{"formula": "glassy Hf16.9Y11.6Si6.7O64.7", "xc": "DFT (r2SCAN)", "remark": "a learned potential made the glass", "ε(0)": 15.691}
{"formula": "glassy Sn25.8In9.1O65.2", "xc": "DFT (r2SCAN)", "remark": "a learned potential made the glass", "ε(0)": 16.010}
{"formula": "glassy Si17.4Ge7.2Al6.1Ca5.4O63.8", "xc": "DFT (r2SCAN)", "remark": "a learned potential made the glass", "ε(0)": 6.621}
{"formula": "glassy Ga1.7Hf1.7Te30.3O66.4", "xc": "DFT (r2SCAN)", "remark": "a learned potential made the glass", "ε(0)": 23.346}
{"formula": "glassy germanium-tellurium-sulfur (24 at.% Ge, 48 at.% Te and 28 at.% S)", "xc": "DFT (r2SCAN)", "remark": "a learned potential made the glass", "ε(0)": 14.424}
{"formula": "amorphous Ga63Al22Zn15 oxide", "xc": "DFT (r2SCAN)", "remark": "a learned potential made the glass", "ε(0)": 10.820}
{"formula": "glassy Ta19.6Nb7La2.6O70.7", "xc": "DFT (r2SCAN)", "remark": "a learned potential made the glass", "ε(0)": 24.559}
{"formula": "glassy Si24.3Al10.9O64.9", "xc": "DFT (r2SCAN)", "remark": "a learned potential made the glass", "ε(0)": 4.608}